Compound  System  Method  Remark  Result
initially bare TiN(100), after adding 8.4 O per nm²  one impact of a neutral 25 eV Ar atom, along the normal, straight-in line passing 1.91 Å from O (z = +0.2 Å) and 0.89 Å from N (z = −2.0 Å), z from the top, slab at 0 K  r²SCAN molecular dynamics  one trajectory, not a mean  maximum recoil energy Er,max of O slab atoms 0.65 eV
fluorinated monoclinic HfO2(-111), with 18.3 F per nm², after adding 6.1 HF per nm²  one impact of a neutral 50 eV Ar atom, normal incidence at 0 K, aimed 0.1 Å off the highest Hf, the path missing an F 1.6 Å above the top by 1.11 Å and a second F 1.2 Å above the top by 1.72 Å  r²SCAN molecular dynamics  the total energy wasn't well conserved; one trajectory, not a mean  maximum recoil energy Er,max of O slab atoms 0.79 eV; maximum recoil energy Er,max of Hf slab atoms 12.07 eV; maximum recoil energy Er,max of F slab atoms 14.14 eV; maximum recoil energy Er,max of H slab atoms 1.70 eV